Calculations on Ca on Ga's site next to Si on Ga's site in wurtzite GaN (P63mc) (charge 0, C1 symmetry, local vibrational mode: the 4th highest of 9, mostly of atoms other than the defect's Si) with r²SCAN (remark: may lie within the host's longitudinal optical band) yield a ²⁸Si→³⁰Si isotope shift of the harmonic frequency for the defect's Si atom of -1.9 cm⁻¹.
With r²SCAN, we obtain for the Ge–Si complex (Ge(La)–Si(La)) in hexagonal La2O3 (P-3m1, #164) (charge 0, C1 but nearly Cs symmetry, local vibrational mode: the highest of 4 found about its light atoms, mainly a stretch of O-Si) (remark: its lab check passed, but had no case like this) a ²⁸Si→³⁰Si isotope shift of the harmonic frequency for the defect's Si atom of -13.7 cm⁻¹ and a ¹⁶O → ¹⁸O isotope shift of the harmonic frequency for an O atom 1.64 Å from the defect Si atom of -17.3 cm⁻¹.